First-principles data

We ran r²SCAN+rVV10 on Zn-site Au in ordered Mg0.5Zn0.5Se (P-4m2, tetragonal) (chemically ordered alloy) and found that its shortest Au–Se separation, defect charge -1 is 2.52 Å and its Au displacement from the ideal lattice site, charge state -1 is 0.48 Å.